{"compound": "NaPd2PtGeSi", "space_group": "Imm2", "method": "r2SCAN meta-GGA", "ρ [g/cc]": 8.66, "E_hull (compound itself excluded from the hull) [meV/atom]": 4, "atomization energy per atom [eV per atom]": 4.51, "density of states at the Fermi energy [per eV per atom]": 0.20}
{"compound": "magnesium iron titanium nitride Mg₂FeTi₃N₆", "space_group": "C2/m", "method": "r2SCAN meta-GGA", "ρ [g/cc]": 4.76, "E_hull (compound itself excluded from the hull) [meV/atom]": 19, "atomization energy per atom [eV per atom]": 5.62, "density of states at the Fermi energy [per eV per atom]": 0.11}